* Ru(C2H4)Cl3(ads) → RuCl3(ads) + C2H4(ads) on Ru(0001): harmonic transition-state theory on r²SCAN+rVV10//rev-vdW-DF2 (remark: the same calculation in rev-vdW-DF2 missed its lab check on barriers; further bonds break past the saddle) log10 of the forward rate coefficient in s⁻¹ at 200 °C 7.2, log10 of the forward rate coefficient in s⁻¹ at 300 °C 8.3, log10 of the forward rate coefficient in s⁻¹ at 400 °C 9.0, log10 of the reverse rate coefficient in s⁻¹ per surface site at 300 °C, for unit coverages of the reacting species 10.5
* the reaction CH2CHCH(CH2)O* → CH2CHCHCH2* + O* on Mo(110): harmonic transition-state theory on r²SCAN+rVV10//rev-vdW-DF2 (remark: the same calculation in rev-vdW-DF2 missed its lab check on barriers) log10 of the forward rate coefficient in s⁻¹ at 200 °C 12.2, log10 of the forward rate coefficient in s⁻¹ at 300 °C 12.3, log10 of the forward rate coefficient in s⁻¹ at 400 °C 12.5, log10 of the reverse rate coefficient in s⁻¹ per surface site at 300 °C, for unit coverages of the reacting species -6.0